wurtzite ZnO, Br_i diffusion, path: the lowest for long-range travel, charge -1 by r²SCAN (remark: a rival form or path lies close; not checked against measurements) -> migration energy Em at ΔV/V0 = -1.5% (hydrostatic) 0.731 eV, migration energy Em at ΔV/V0 = +1.5% (hydrostatic) 0.886 eV, Em at +2% biaxial (001) in-plane strain 0.769 eV, migration energy at -1% strain under uniaxial stress along [100], most favorable orientation 0.801 eV, migration energy at +1% strain under uniaxial stress along [100], most favorable orientation 0.801 eV
bcc Nb, migration of the Pd_Nb–V_Nb pair, path: the lowest for long-range travel by PBEsol (remark: this method makes the host too soft in shear; an unconfirmed saddle; this method missed its lab check) -> migration energy Em at ΔV/V0 = -1.5% (hydrostatic) 1.140 eV, migration energy Em at ΔV/V0 = +1.5% (hydrostatic) 1.105 eV, migration energy at -2% biaxial strain in the (110) plane for the most favorable orientation 1.020 eV, migration energy at +2% biaxial strain in the (110) plane for the most favorable orientation 1.046 eV, migration energy at -1% strain under uniaxial stress along [100], most favorable orientation 1.124 eV, migration energy at +1% strain under uniaxial stress along [100], most favorable orientation 1.126 eV
Cu2O [Pn-3m], Ge migration by the interstitial mechanism, path: the lowest for long-range travel, charge +2 by r²SCAN (remark: a rival form or path lies close; not checked against measurements) -> migration energy Em at ΔV/V0 = -1.5% (hydrostatic) 0.186 eV, migration energy Em at ΔV/V0 = +1.5% (hydrostatic) 0.360 eV, migration energy at -2% biaxial strain in the (001) plane for the most favorable orientation 0.271 eV, migration energy at +2% biaxial strain in the (001) plane for the most favorable orientation 0.316 eV, migration energy at -1% strain under uniaxial stress along [110], most favorable orientation 0.276 eV, migration energy at +1% strain under uniaxial stress along [110], most favorable orientation 0.278 eV